Simulation summary

With r²SCAN, we obtain for Ir2ZnZr (space group P4/mmm) a crystallographic density D_x of 14.49 g cm⁻³, a decomposition energy (negative if stable) of -3 meV atom⁻¹, a crystal binding energy relative to isolated atoms of 6.09 eV/atom and an electronic DOS g(E_F) of 0.21 per eV per atom.
Calculations on C2NTaTi2 (space group P6_3/mmc) with r²SCAN yield a crystallographic density D_x of 8.49 g cm⁻³, a decomposition energy (negative if stable) of 19 meV atom⁻¹, a crystal binding energy relative to isolated atoms of 7.46 eV/atom and an electronic DOS g(E_F) of 0.23 per eV per atom.
Calculations on BePb26S27 (space group Imm2) with r²SCAN+rVV10 yield a crystallographic density D_x of 7.40 g cm⁻³, a decomposition energy (negative if stable) of 33 meV atom⁻¹ and a crystal binding energy relative to isolated atoms of 3.74 eV/atom.
Calculations on AuHgMn (space group P4mm) with r²SCAN yield a crystallographic density D_x of 13.43 g cm⁻³, a decomposition energy (negative if stable) of 96 meV atom⁻¹, a crystal binding energy relative to isolated atoms of 2.49 eV/atom and an electronic DOS g(E_F) of 0.39 per eV per atom.
Calculations on CsCa8Ga9Ta2Si6TeO42 (space group C2) with GGA-PBEsol yield a crystallographic density D_x of 4.62 g cm⁻³ and a decomposition energy (negative if stable) of 24 meV atom⁻¹.
Calculations on Gd3HfKMgO8 (space group P-42_1m) with r²SCAN yield a crystallographic density D_x of 7.18 g cm⁻³, a decomposition energy (negative if stable) of 57 meV atom⁻¹ and a crystal binding energy relative to isolated atoms of 6.49 eV/atom.
With r²SCAN+rVV10, we obtain for AsBr3ClS4Sb3 (space group P1) a crystallographic density D_x of 4.43 g cm⁻³, a decomposition energy (negative if stable) of 13 meV atom⁻¹ and a crystal binding energy relative to isolated atoms of 2.94 eV/atom.
With r²SCAN, we obtain for Cl4H2K6NiO12PtS4 (space group Cm) a crystallographic density D_x of 2.88 g cm⁻³, a decomposition energy (negative if stable) of 98 meV atom⁻¹ and a crystal binding energy relative to isolated atoms of 3.95 eV/atom.